Q: What does r2SCAN50+SOC give for AgHTe (P2_1/m, #11) (at the lattice parameters of NaHTe)?
A: The calculated E_gap is 3.61 eV.

Task: estimate the HISS result for Ti3NiRh2 (P4/mmm, #123).
Answer: calculated E_gap 0.00 eV